Calculations on Al3Ir2Y2 [C2/m] with DFT-r2SCAN yield an average atomic basin volume of yttrium from Bader analysis of 15.7 Å^3, an average atomic basin volume of iridium from Bader analysis of 34.9 Å^3 and an average atomic basin volume of aluminum from Bader analysis of 10.9 Å^3. Calculations on strontium indium sulfide [Cccm] with r²SCAN+rVV10 shifted to the HSE06 gap yield a refractive index extrapolated to infinite wavelength of 2.31, an optical permittivity ε_opt of 5.32, an optical constant n at 589 nm of 2.42, a long-wavelength birefringence of 0.183, a Δn at 589 nm of 0.212 and an Abbe number of 15.